Calculated properties

| formula | symmetry | case | theory | remark | result |
|---|---|---|---|---|---|
| YAG (Y3Al5O12) | - | interstitial B (B(i)) | r²SCAN | this charge state isn't settled | Bader charge on B for defect charge state q = -2 -1.08 e; Bader charge on B for defect charge state q = -3 -1.57 e |
| tetragonal ordered In0.5Al0.5P | P-4m2 | substitutional B impurity at the P site (BP) | r²SCAN | - | Bader charge on B for defect charge state q = -1 -1.77 e; Bader charge on B for defect charge state q = -2 -1.89 e |